First-principles data

| Crystal | Method | W_sep [J m⁻²] | Shortest distance across the interface [Å] | Dipole potential step across the interface [eV] |
|---|---|---|---|---|
| P63/mmc WSe2(0001) on P63mc PbI2(0001) [4H polytype] | r2SCAN+rVV10 | 0.210 | 3.75 | 0.0487 |